crystal; space group; case; theory; remark; result
LaAg₈Zn₄; I4/mmm; Mg_Ag center (12-fold site), 12.5% Mg; DFT-LDA; -; density of states N(E) averaged over approximately E_F ± 0.4 eV 0.407 states/eV per atom
Mo5RuAgAl; Pmm2; Si substituting for Al, 1 in 4; r2SCAN meta-GGA; -; density of states N(E) averaged over approximately E_F ± 0.4 eV 0.584 states/eV per atom
AgCu₂SbTe₄; I4̄2m; neutral V_Sb center, 40-atom cell; DFT-LDA; -; density of states N(E) averaged over approximately E_F ± 0.4 eV 0.518 states/eV per atom
Sc₄CS₃; Cmmm; -; HSE06 hybrid DFT; -; density of states N(E) averaged over approximately E_F ± 0.4 eV 0.247 states/eV per atom
V₄Pt₅Pd; P4/mmm; Ir_Pt center (site 3 of 3), 10% Ir; SCAN; -; density of states N(E) averaged over approximately E_F ± 0.4 eV 0.732 states/eV per atom
Hf₄SnSe₈Te₂; P3m1; Sb_Te center (site 1 of 2), 1 in 6; r2SCAN+D3(BJ); -; density of states N(E) averaged over approximately E_F ± 0.4 eV 0.135 states/eV per atom
Ir4Rh2Co2Al7Ga; R-3m; far pair; TM; doubtful; density of states N(E) averaged over approximately E_F ± 0.4 eV 0.381 states/eV per atom
ordered Mg₀.₅Zn₁.₅Ga; Immm; In_Mg center, 1 in 6; DFT (PBEsol); -; density of states N(E) averaged over approximately E_F ± 0.4 eV 0.296 states/eV per atom
Nb₂Mo₂C₃; C2/m; Ti_Nb center, 1 in 8; DFT (PBEsol); -; density of states N(E) averaged over approximately E_F ± 0.4 eV 0.404 states/eV per atom
Sc₄Ga₃Si; Pmm2; Sb_Si center, 1 in 4; r2SCAN meta-GGA; -; density of states N(E) averaged over approximately E_F ± 0.4 eV 0.657 states/eV per atom
TiNb₂Ru₆Al₃; I4/mmm; neutral Ru_Nb center, 24-atom cell; GAM; -; density of states N(E) averaged over approximately E_F ± 0.4 eV 0.600 states/eV per atom
Ta₄AlB₁₀; P6/mmm; Nb_Ta center (site 1 of 2), 8.33% Nb; HSEsol+SOC; -; density of states N(E) averaged over approximately E_F ± 0.4 eV 0.209 states/eV per atom
Co5Al6; C2/m; Pt substituting for Co (14-fold site), 1 in 15; optB86b-vdW; -; density of states N(E) averaged over approximately E_F ± 0.4 eV 0.448 states/eV per atom
TiNbWO₈; Amm2; Zr_Nb center, 1 in 4; DFT (PBEsol); doubtful: two programs disagree under PBEsol; "density of states N(E) averaged over approximately E_F ± 0.4 eV 0.486 states/eV per atom; total spin magnetic moment of the cell 4.454 μB; largest single-site spin moment (m_max) 0.513 μB"
TiRhPtZn; I4̄m2; Mn_Rh center, 12.5% Mn; r2SCAN+rVV10; -; "density of states N(E) averaged over approximately E_F ± 0.4 eV 0.396 states/eV per atom; spin polarization around the Fermi energy -7.42 %; total spin magnetic moment of the cell 2.74 μB; largest single-site spin moment (m_max) 3.712 μB"
Cs₂NbCl₄I₂; I4/mmm; -; r2SCAN+SOC; -; density of states N(E) averaged over approximately E_F ± 0.4 eV 0.755 states/eV per atom
Hf₄NbC₅; C2/m; neutral V_C center (site 1 of 3), 30-atom cell; r2SCAN meta-GGA; -; density of states N(E) averaged over approximately E_F ± 0.4 eV 0.213 states/eV per atom
La₄SbN₂; P2₁/m; neutral V_Sb center, 28-atom cell; HISS; -; density of states N(E) averaged over approximately E_F ± 0.4 eV 0.545 states/eV per atom
SrNb7O9; P4/mmm; neutral O vacancy (site 2 of 4), 34-atom cell; DFT (PBEsol); -; density of states N(E) averaged over approximately E_F ± 0.4 eV 0.325 states/eV per atom
Heusler TiCo₂Al; -; Ta_Ti center, 1 in 8; r2SCAN meta-GGA; -; "density of states N(E) averaged over approximately E_F ± 0.4 eV 0.338 states/eV per atom; spin polarization around the Fermi energy 87.17 %; total spin magnetic moment of the cell 9 μB; largest single-site spin moment (m_max) 0.877 μB"
In5Ga2Sn4; C2/m; Pb substituting for Sn (8-fold site), 1 in 12; MS-B86bl; doubtful; density of states N(E) averaged over approximately E_F ± 0.4 eV 0.446 states/eV per atom
CaMg14Zr; P4/mmm; neutral O interstitial, 32-atom cell; r2SCAN-L; -; density of states N(E) averaged over approximately E_F ± 0.4 eV 0.553 states/eV per atom
LaMn₂BSi₂; P4/mmm; -; DFT-LDA; -; "density of states N(E) averaged over approximately E_F ± 0.4 eV 0.616 states/eV per atom; spin polarization around the Fermi energy -18.26 %; largest single-site spin moment (m_max) 0.913 μB"
Ta₂WAu; Ama2; -; DFT (PBEsol); -; "density of states N(E) averaged over approximately E_F ± 0.4 eV 1.059 states/eV per atom; formation energy referenced to the Pm3̄n phases of W₃Au and Ta₃Au -5.214 meV atom⁻¹"
plutonium(III) hydride; P3̄m1; -; EV93; -; "density of states N(E) averaged over approximately E_F ± 0.4 eV 0.747 states/eV per atom; largest single-site spin moment (m_max) 4.868 μB"
TiPdNi₄; F4̄3m; neutral V_Pd center, 24-atom cell; DFT (PBEsol); -; density of states N(E) averaged over approximately E_F ± 0.4 eV 1.068 states/eV per atom
Mg4La2PtCu; Amm2; -; DFT (PBEsol); -; density of states N(E) averaged over approximately E_F ± 0.4 eV 0.606 states/eV per atom
full-Heusler TiNi₂Sn; -; Ta_Ti center, 1 in 8; HSE03; -; density of states N(E) averaged over approximately E_F ± 0.4 eV 0.396 states/eV per atom
molybdenum mononitride; P31c; As_Mo center (site 1 of 2), 1 in 24; MS1; -; density of states N(E) averaged over approximately E_F ± 0.4 eV 0.387 states/eV per atom
ZrNiSi; P4/nmm; Al_Ni center, 1 in 8; r2SCAN meta-GGA; -; density of states N(E) averaged over approximately E_F ± 0.4 eV 0.523 states/eV per atom
Y₄FeGa₁₂; Im3̄m; neutral V_Y center, 34-atom cell; HSE06 hybrid DFT; doubtful; "density of states N(E) averaged over approximately E_F ± 0.4 eV 0.281 states/eV per atom; total spin magnetic moment of the cell 5.113 μB"
Ca₂Pt₄Zn₃Sn; P4̄m2; neutral V_Ca center, 30-atom cell; HSE06 hybrid DFT; -; density of states N(E) averaged over approximately E_F ± 0.4 eV 0.296 states/eV per atom